Simulation summary

- IrGe in P63/mmc: SCAN (remark: doubtful: it includes the strain energy of another functional's geometry) energy relative to the Pnma structure 55.93 meV/atom
- NaTi2O4 in Imm2: SevenNet-l3i5 (machine-learned potential) energy relative to the Pnma structure 61.92 meV/atom